Relaxed structures from a DFT study of the etch step *SH + *SH → *S + H2S(g) (H2S forming from SH and a neighbouring SH; once the site has reacted with 2 HCl) on bare zinc-blende ZnS(110)

They can include metastable forms and reference structures, such as a clean host or a free molecule. Learned potentials proposed many of the starting structures, and made any amorphous part.

A slab (ClHS30Zn30), relaxed in r2SCAN+rVV10 with the first 24 atoms held:
62
Lattice="11.3905 0 0 0 10.7391 0 0 0 22.5" pbc="T T F"
S 1.898 3.935 6
S 5.695 3.935 6.001
S 9.492 3.935 6
S 1.898 9.304 6
S 5.695 9.304 6.001
S 9.492 9.304 6
Zn 0 5.002 6.551
Zn 3.797 5.002 6.551
Zn 7.594 5.002 6.551
Zn 0 10.372 6.551
Zn 3.797 10.372 6.551
Zn 7.594 10.372 6.551
S 0 1.351 8.039
S 3.797 1.351 8.039
S 7.594 1.351 8.039
Zn 1.899 2.705 7.959
Zn 5.695 2.704 7.959
Zn 9.492 2.705 7.959
S 0 6.721 8.039
S 3.797 6.72 8.039
S 7.594 6.72 8.039
Zn 1.899 8.074 7.959
Zn 5.695 8.073 7.959
Zn 9.492 8.074 7.959
S 1.897 4.002 9.933
S 5.698 4.018 9.918
S 9.5 4.004 9.937
Zn 0.007 5.378 9.938
Zn 3.787 5.371 9.928
Zn 7.607 5.37 9.931
S 1.893 9.372 9.931
S 5.697 9.372 9.926
S 9.488 9.37 9.934
Zn 3.792 10.727 9.938
Zn 7.593 10.736 9.935
Zn 11.388 10.736 9.935
S 0.001 1.346 11.831
S 3.794 1.337 11.818
S 7.589 1.347 11.837
Zn 5.675 2.679 11.834
S 0.013 6.738 11.829
S 3.791 6.735 11.811
S 7.588 6.711 11.831
Zn 1.905 2.691 11.9
Zn 9.492 2.692 11.9
Zn 1.916 8.122 11.934
Zn 5.689 8.089 11.903
Zn 9.494 8.072 11.91
Zn 3.728 5.029 13.283
Zn 7.619 4.997 13.311
Zn 11.371 5.015 13.3
Zn 0.028 10.373 13.335
Zn 7.601 10.351 13.322
Zn 3.848 10.549 13.555
S 5.655 3.955 13.801
S 1.87 3.934 13.861
S 9.49 3.917 13.873
S 1.937 9.341 13.883
S 5.714 9.277 13.853
S 9.512 9.305 13.863
H 4.847 2.407 14.861
Cl 4.165 1.423 15.492

A slab (ClHS30Zn30), relaxed in r2SCAN+rVV10 with the first 24 atoms held:
62
Lattice="11.3905 0 0 0 10.7391 0 0 0 22.5" pbc="T T F"
S 1.898 3.935 6
S 5.695 3.935 6.001
S 9.492 3.935 6
S 1.898 9.304 6
S 5.695 9.304 6.001
S 9.492 9.304 6
Zn 0 5.002 6.551
Zn 3.797 5.002 6.551
Zn 7.594 5.002 6.551
Zn 0 10.372 6.551
Zn 3.797 10.372 6.551
Zn 7.594 10.372 6.551
S 0 1.351 8.039
S 3.797 1.351 8.039
S 7.594 1.351 8.039
Zn 1.899 2.705 7.959
Zn 5.695 2.704 7.959
Zn 9.492 2.705 7.959
S 0 6.721 8.039
S 3.797 6.72 8.039
S 7.594 6.72 8.039
Zn 1.899 8.074 7.959
Zn 5.695 8.073 7.959
Zn 9.492 8.074 7.959
Zn 11.382 0.006 9.936
S 1.896 4.011 9.935
S 5.699 4.03 9.906
S 9.493 4.01 9.921
Zn 3.785 5.376 9.927
Zn 11.386 5.379 9.943
S 1.888 9.376 9.927
S 5.697 9.363 9.941
S 9.499 9.364 9.933
Zn 3.796 10.718 9.924
Zn 7.601 10.72 9.928
Zn 7.617 5.39 9.968
Zn 5.708 2.617 11.743
S 7.607 1.332 11.83
S 3.778 1.355 11.812
S 11.366 1.375 11.814
S 3.8 6.759 11.803
Zn 1.875 2.704 11.894
Zn 9.46 2.761 11.907
S 0 6.701 11.855
S 7.606 6.684 11.873
Zn 1.872 8.088 11.902
Zn 5.755 8.076 11.943
Zn 9.475 8.066 11.913
Zn 3.639 5.085 13.28
Zn 7.6 10.344 13.334
Zn 3.791 10.363 13.291
Zn 11.376 10.395 13.298
Zn 11.372 4.983 13.359
S 5.722 4.126 13.577
S 1.885 9.324 13.849
S 1.89 3.897 13.896
S 9.497 3.9 13.883
Zn 7.874 5.494 13.891
S 5.679 9.328 13.878
S 9.507 9.304 13.864
H 5.531 3.323 14.639
Cl 7.411 6.59 15.687

A slab (Cl2H2S30Zn30), relaxed in r2SCAN+rVV10 with the first 24 atoms held:
64
Lattice="11.3905 0 0 0 10.7391 0 0 0 22.5" pbc="T T F"
S 1.898 3.935 6
S 5.695 3.935 6.001
S 9.492 3.935 6
S 1.898 9.304 6
S 5.695 9.304 6.001
S 9.492 9.304 6
Zn 0 5.002 6.551
Zn 3.797 5.002 6.551
Zn 7.594 5.002 6.551
Zn 0 10.372 6.551
Zn 3.797 10.372 6.551
Zn 7.594 10.372 6.551
S 0 1.351 8.039
S 3.797 1.351 8.039
S 7.594 1.351 8.039
Zn 1.899 2.705 7.959
Zn 5.695 2.704 7.959
Zn 9.492 2.705 7.959
S 0 6.721 8.039
S 3.797 6.72 8.039
S 7.594 6.72 8.039
Zn 1.899 8.074 7.959
Zn 5.695 8.073 7.959
Zn 9.492 8.074 7.959
S 1.902 4.003 9.944
S 5.686 4.03 9.918
S 9.488 4.033 9.896
Zn 0.016 5.377 9.928
Zn 3.772 5.393 9.939
S 1.899 9.382 9.915
S 5.699 9.369 9.937
S 9.497 9.366 9.921
Zn 0.002 10.735 9.949
Zn 3.795 10.73 9.938
Zn 7.603 10.72 9.936
Zn 7.593 5.393 9.971
Zn 5.71 2.588 11.732
Zn 9.517 2.632 11.74
S 3.784 1.34 11.845
S 11.389 1.32 11.824
S 0.01 6.74 11.809
S 3.768 6.803 11.799
S 7.61 1.311 11.864
Zn 1.863 2.67 11.898
S 7.605 6.694 11.885
Zn 5.734 8.099 11.937
Zn 9.489 8.116 11.918
Zn 1.836 8.2 11.947
Zn 0.149 5.066 13.295
Zn 3.631 5.127 13.258
Zn 7.612 10.302 13.393
Zn 3.744 10.352 13.366
S 9.52 4.049 13.637
S 5.711 4.13 13.571
Zn 11.288 10.717 13.798
S 1.928 3.89 13.911
Zn 7.671 5.593 13.921
S 5.66 9.316 13.887
S 9.502 9.256 13.866
S 1.813 9.385 13.887
H 9.918 3.054 14.567
H 5.524 3.385 14.676
Cl 10.891 1.538 15.39
Cl 7.497 6.393 15.886

A slab (Cl2H2S30Zn30), relaxed in r2SCAN+rVV10 with the first 24 atoms held:
64
Lattice="11.3905 0 0 0 10.7391 0 0 0 22.5" pbc="T T F"
S 1.898 3.935 6
S 5.695 3.935 6.001
S 9.492 3.935 6
S 1.898 9.304 6
S 5.695 9.304 6.001
S 9.492 9.304 6
Zn 0 5.002 6.551
Zn 3.797 5.002 6.551
Zn 7.594 5.002 6.551
Zn 0 10.372 6.551
Zn 3.797 10.372 6.551
Zn 7.594 10.372 6.551
S 0 1.351 8.039
S 3.797 1.351 8.039
S 7.594 1.351 8.039
Zn 1.899 2.705 7.959
Zn 5.695 2.704 7.959
Zn 9.492 2.705 7.959
S 0 6.721 8.039
S 3.797 6.72 8.039
S 7.594 6.72 8.039
Zn 1.899 8.074 7.959
Zn 5.695 8.073 7.959
Zn 9.492 8.074 7.959
S 1.901 4.039 9.903
S 5.699 4.027 9.912
S 9.489 4.011 9.924
Zn 11.371 5.383 9.935
S 1.895 9.369 9.934
S 5.702 9.36 9.938
S 9.486 9.373 9.923
Zn 3.806 10.709 9.921
Zn 7.59 10.733 9.933
Zn 11.382 10.724 9.923
Zn 3.809 5.398 9.973
Zn 7.608 5.395 9.969
Zn 1.892 2.61 11.721
S 3.799 1.333 11.828
S 7.588 1.344 11.836
S 11.356 1.367 11.798
Zn 5.695 2.66 11.782
S 11.387 6.753 11.817
Zn 9.448 2.75 11.9
S 3.81 6.722 11.87
S 7.605 6.686 11.866
Zn 1.929 8.092 11.93
Zn 5.733 8.069 11.937
Zn 9.446 8.091 11.907
Zn 11.202 5.088 13.313
Zn 3.8 10.329 13.317
Zn 7.59 10.348 13.334
Zn 11.377 10.383 13.281
S 1.916 4.12 13.555
S 5.721 4.147 13.611
S 9.484 3.863 13.899
Zn 7.815 5.454 13.877
Zn 3.879 5.617 13.906
S 1.875 9.336 13.867
S 5.692 9.308 13.886
S 9.504 9.318 13.857
H 1.759 3.363 14.656
H 5.704 3.387 14.721
Cl 7.591 6.637 15.657
Cl 3.487 6.43 15.835

A slab (Cl2H2S30Zn30), relaxed in r2SCAN+rVV10 with the first 24 atoms held:
64
Lattice="11.3905 0 0 0 10.7391 0 0 0 22.5" pbc="T T F"
S 1.898 3.935 6
S 5.695 3.935 6.001
S 9.492 3.935 6
S 1.898 9.304 6
S 5.695 9.304 6.001
S 9.492 9.304 6
Zn 0 5.002 6.551
Zn 3.797 5.002 6.551
Zn 7.594 5.002 6.551
Zn 0 10.372 6.551
Zn 3.797 10.372 6.551
Zn 7.594 10.372 6.551
S 0 1.351 8.039
S 3.797 1.351 8.039
S 7.594 1.351 8.039
Zn 1.899 2.705 7.959
Zn 5.695 2.704 7.959
Zn 9.492 2.705 7.959
S 0 6.721 8.039
S 3.797 6.72 8.039
S 7.594 6.72 8.039
Zn 1.899 8.074 7.959
Zn 5.695 8.073 7.959
Zn 9.492 8.074 7.959
S 1.898 4.011 9.95
S 5.691 4.032 9.904
S 9.496 4.032 9.904
Zn 0.011 5.392 9.942
Zn 3.786 5.391 9.943
S 1.898 9.378 9.928
S 5.682 9.366 9.923
S 9.505 9.366 9.923
Zn 0 10.738 9.942
Zn 3.797 10.738 9.942
Zn 7.593 10.702 9.93
Zn 7.593 5.391 9.964
Zn 5.757 2.597 11.725
Zn 9.431 2.596 11.724
S 7.594 1.263 11.819
S 3.801 1.351 11.849
S 11.385 1.351 11.848
S 7.594 6.728 11.848
S 3.814 6.752 11.833
S 11.373 6.752 11.833
Zn 1.898 2.682 11.893
Zn 1.898 8.108 11.912
Zn 5.762 8.164 11.954
Zn 9.426 8.164 11.953
Zn 0.144 5.081 13.32
Zn 3.652 5.081 13.32
Zn 3.833 10.355 13.362
Zn 11.355 10.354 13.363
S 5.73 4.111 13.574
S 9.457 4.11 13.573
S 1.898 3.874 13.932
Zn 7.593 5.635 13.872
S 1.899 9.325 13.859
S 5.718 9.325 13.896
S 9.469 9.325 13.896
Zn 7.594 10.685 13.859
H 5.785 3.264 14.632
H 9.404 3.265 14.632
Cl 7.593 1.623 15.344
Cl 7.594 6.435 15.845

A slab (Cl2S29Zn30), relaxed in r2SCAN+rVV10 with the first 24 atoms held:
61
Lattice="11.3905 0 0 0 10.7391 0 0 0 22.5" pbc="T T F"
S 1.898 3.935 6
S 5.695 3.935 6.001
S 9.492 3.935 6
S 1.898 9.304 6
S 5.695 9.304 6.001
S 9.492 9.304 6
Zn 0 5.002 6.551
Zn 3.797 5.002 6.551
Zn 7.594 5.002 6.551
Zn 0 10.372 6.551
Zn 3.797 10.372 6.551
Zn 7.594 10.372 6.551
S 0 1.351 8.039
S 3.797 1.351 8.039
S 7.594 1.351 8.039
Zn 1.899 2.705 7.959
Zn 5.695 2.704 7.959
Zn 9.492 2.705 7.959
S 0 6.721 8.039
S 3.797 6.72 8.039
S 7.594 6.72 8.039
Zn 1.899 8.074 7.959
Zn 5.695 8.073 7.959
Zn 9.492 8.074 7.959
S 1.906 4.024 9.933
S 5.691 4.024 9.933
S 9.493 4.047 9.876
S 1.933 9.347 9.947
S 5.66 9.346 9.948
S 9.492 9.38 9.922
Zn 0.043 10.683 9.891
Zn 7.55 10.681 9.89
Zn 3.796 0.046 9.978
Zn 0.028 5.39 9.962
Zn 3.799 5.395 9.954
Zn 7.57 5.39 9.962
Zn 9.491 2.456 11.518
S 0.077 1.335 11.744
S 7.515 1.333 11.745
S 3.798 1.447 11.872
S 3.797 6.705 11.875
S 7.631 6.704 11.868
S 11.354 6.705 11.868
Zn 1.882 8.045 11.936
Zn 5.71 8.043 11.938
Zn 9.494 8.113 11.921
Zn 1.876 2.821 11.956
Zn 5.72 2.823 11.957
Zn 0.018 10.41 13.283
Zn 3.794 10.414 13.3
Zn 7.571 10.408 13.284
Zn 3.795 5.023 13.44
Cl 9.488 3.521 13.568
Zn 7.748 5.271 13.69
Zn 11.236 5.277 13.7
S 9.489 9.416 13.834
S 1.793 4.049 13.924
S 5.799 4.049 13.925
S 1.901 9.334 13.858
S 5.688 9.333 13.86
Cl 9.5 6.182 15.053

A slab (Cl2S29Zn30), relaxed in r2SCAN+rVV10 with the first 24 atoms held:
61
Lattice="11.3905 0 0 0 10.7391 0 0 0 22.5" pbc="T T F"
S 1.898 3.935 6
S 5.695 3.935 6.001
S 9.492 3.935 6
S 1.898 9.304 6
S 5.695 9.304 6.001
S 9.492 9.304 6
Zn 0 5.002 6.551
Zn 3.797 5.002 6.551
Zn 7.594 5.002 6.551
Zn 0 10.372 6.551
Zn 3.797 10.372 6.551
Zn 7.594 10.372 6.551
S 0 1.351 8.039
S 3.797 1.351 8.039
S 7.594 1.351 8.039
Zn 1.899 2.705 7.959
Zn 5.695 2.704 7.959
Zn 9.492 2.705 7.959
S 0 6.721 8.039
S 3.797 6.72 8.039
S 7.594 6.72 8.039
Zn 1.899 8.074 7.959
Zn 5.695 8.073 7.959
Zn 9.492 8.074 7.959
Zn 11.386 0.006 9.938
S 1.898 4.015 9.933
S 5.699 4.036 9.9
S 9.497 4.014 9.918
Zn 0 5.383 9.944
Zn 3.787 5.384 9.934
S 1.888 9.365 9.933
S 5.698 9.361 9.945
S 9.499 9.369 9.93
Zn 3.792 10.711 9.919
Zn 7.598 10.723 9.931
Zn 7.618 5.386 9.963
Zn 5.697 2.597 11.699
S 7.605 1.342 11.832
S 3.768 1.353 11.799
S 11.36 1.373 11.817
S 3.819 6.749 11.825
Zn 1.868 2.703 11.89
Zn 9.459 2.768 11.903
S 0.004 6.704 11.858
S 7.608 6.688 11.857
Zn 1.884 8.083 11.917
Zn 9.478 8.072 11.906
Zn 5.762 8.083 11.959
Zn 3.64 5.062 13.274
Zn 3.79 10.385 13.304
Zn 7.592 10.362 13.345
Zn 11.374 10.392 13.304
Zn 11.374 4.977 13.357
Cl 5.629 3.951 13.636
S 1.886 3.883 13.896
S 9.482 3.912 13.882
Zn 7.883 5.513 13.858
S 1.887 9.331 13.854
S 5.675 9.342 13.881
S 9.496 9.305 13.86
Cl 7.14 6.498 15.609

A slab (Cl2S29Zn30), relaxed in r2SCAN+rVV10 with the first 24 atoms held:
61
Lattice="11.3905 0 0 0 10.7391 0 0 0 22.5" pbc="T T F"
S 1.898 3.935 6
S 5.695 3.935 6.001
S 9.492 3.935 6
S 1.898 9.304 6
S 5.695 9.304 6.001
S 9.492 9.304 6
Zn 0 5.002 6.551
Zn 3.797 5.002 6.551
Zn 7.594 5.002 6.551
Zn 0 10.372 6.551
Zn 3.797 10.372 6.551
Zn 7.594 10.372 6.551
S 0 1.351 8.039
S 3.797 1.351 8.039
S 7.594 1.351 8.039
Zn 1.899 2.705 7.959
Zn 5.695 2.704 7.959
Zn 9.492 2.705 7.959
S 0 6.721 8.039
S 3.797 6.72 8.039
S 7.594 6.72 8.039
Zn 1.899 8.074 7.959
Zn 5.695 8.073 7.959
Zn 9.492 8.074 7.959
S 1.897 4.022 9.936
S 5.692 4.034 9.892
S 9.493 4.065 9.901
Zn 0.021 5.397 9.936
S 1.892 9.344 9.942
S 5.689 9.373 9.916
Zn 0.01 10.73 9.943
Zn 3.774 10.712 9.906
Zn 7.613 10.694 9.901
Zn 3.79 5.4 9.972
Zn 7.568 5.404 9.99
S 9.505 9.337 9.958
S 3.786 1.358 11.747
S 7.645 1.364 11.737
Zn 9.523 2.664 11.729
S 0.042 1.38 11.828
Zn 5.714 2.673 11.77
S 11.385 6.75 11.841
Zn 1.954 2.757 11.923
S 3.813 6.649 11.907
S 7.543 6.722 11.93
Zn 1.959 8.054 11.934
Zn 5.639 8.129 11.911
Zn 9.455 8.086 11.983
Zn 0.198 5.057 13.288
Zn 0.026 10.388 13.314
Zn 3.793 10.446 13.293
Zn 7.629 10.455 13.283
Cl 9.556 4.046 13.658
Zn 3.897 5.065 13.73
Zn 6.673 5.56 13.672
S 5.696 3.58 13.817
S 5.719 9.446 13.812
S 1.94 3.897 13.947
S 1.925 9.334 13.862
S 9.501 9.368 13.892
Cl 5.171 6.476 15.206
